PtAl2 (Fm-3m, cubic) (fluorite-type structure, in compression along [111], other stresses relaxed) was studied in DFT-r2SCAN (remark: past the first instability in r2SCAN), where its distance between the Al-Al neighbours that the load stretches most (at 8% compressive strain) equals 3.067 Å, its distance between the Al-Al neighbours that the load stretches most (at 10% compressive strain) equals 3.103 Å, its distance between the Al-Al neighbours that the load stretches most (at 12% compressive strain) equals 3.140 Å, its distance between the Al-Al neighbours that the load stretches most (at 14% compressive strain) equals 3.178 Å, its distance between the Al-Al neighbours that the load stretches most (at 16% compressive strain) equals 3.220 Å and its distance between the Al-Al neighbours that the load stretches most (at 18% compressive strain) equals 3.265 Å.